r2SCAN gives hexagonal Ga2Hf3NiTa3 (P-62m) a formation energy of -0.3 eV per atom.
r2SCAN gives cubic HfO3Pb (Pm-3m) a formation energy of -2.7 eV per atom.
r2SCAN gives tetragonal CaLa2MnO (P4/mmm) a formation energy of -1.2 eV per atom.
r2SCAN predicts that monoclinic AlGe2O6Rb (C2/m) has a formation energy of -2.2 eV per atom.
r2SCAN predicts that BaCu2As4 (I4/mmm) has a formation energy of -0.4 eV per atom.
r2SCAN+U predicts that Ba2NdFeO5 (P21/c) has a formation energy of -2.9 eV per atom.
HSE06 gives cubic F6InRb2Tl (Fm-3m) a formation energy of -2.6 eV per atom.
r2SCAN gives Chevrel-phase KMo6S8 a formation energy of -0.9 eV per atom.
PBE gives tetragonal CaK4Sb2 (P-4m2) a formation energy of -0.4 eV per atom.
r2SCAN+rVV10 gives ullmannite-type BiIrS a formation energy of -0.4 eV per atom.
HSE06 predicts that monoclinic LiMnO3 (C2/m) has a formation energy of -1.5 eV per atom.
r2SCAN predicts that tetragonal Fe2GdSi2 (I4/mmm) has a formation energy of -0.5 eV per atom.
r2SCAN gives hexagonal O3RbRu (P-6m2) (treated as non-magnetic) a formation energy of -1.3 eV per atom.
r2SCAN gives monoclinic LaO6RuSr2 (P2_1) a formation energy of -2.6 eV per atom.
r2SCAN predicts that monoclinic La2MnMoO6 (P2_1/c) has a formation energy of -2.9 eV per atom.
r2SCAN predicts that MgVReO7 (R3) has a formation energy of -2.2 eV per atom.
As measured, CuSbSe2 (Pnma) has a formation enthalpy of -98.5 kJ/mol (298 K, EMF). r2SCAN+rVV10 predicts that příbramite (CuSbSe2) (Pnma) has a formation energy of -0.2 eV per atom.
r2SCAN gives rhombohedral CrO6OsSr2 (R-3) a formation energy of -2.4 eV per atom.
r2SCAN predicts that hexagonal BPt6Si2 (P-62m) has a formation energy of -0.4 eV per atom.
r2SCAN predicts that orthorhombic KNbO6W (Imma) has a formation energy of -2.6 eV per atom.
In the lab, AgI (phase not stated) shows a formation enthalpy of -62.3 kJ/mol (298 K). r2SCAN+rVV10 predicts that AgI-IV has a formation energy of -0.3 eV per atom.
r2SCAN+rVV10 gives rhombohedral Cu3GdPt2 (R3m) a formation energy of -0.5 eV per atom.
r2SCAN+rVV10 predicts that monoclinic Pd2PtS6 (P2_1/c) (treated as non-magnetic) has a formation energy of -0.4 eV per atom.
PBE predicts that monoclinic Au2BiCs5 (Cm) has a formation energy of -0.3 eV per atom.